{"formula": "reaction CH2CHCHC* + O* → CHCHCHC* + OH* on the Ru(10-11) surface", "xc": "r²SCAN+rVV10//rev-vdW-DF2", "remark": "the same calculation in rev-vdW-DF2 missed its lab check; a lower path, on which other bonds change too, may exist", "transition-state energy relative to the separately adsorbed reactants [eV]": 1.64}
{"formula": "reaction Rh(CH2CHCH2)(CO)2* + O* → Rh(CH2CHCH2)(CO)* + CO2* on the Rh(211) surface", "xc": "rev-vdW-DF2", "remark": "this method missed its lab check; the saddle is only one stage's, and another may be higher; DFT didn't follow the whole path", "transition-state energy relative to the separately adsorbed reactants [eV]": 1.48}
{"formula": "reaction MoO2Br2* + Al* → MoO2Br* + AlBr* on the Mo(321) surface", "xc": "RPBE//rev-vdW-DF2", "remark": "the barrier may be too low, as DFT didn't follow the whole path", "transition-state energy relative to the separately adsorbed reactants [eV]": 0.58}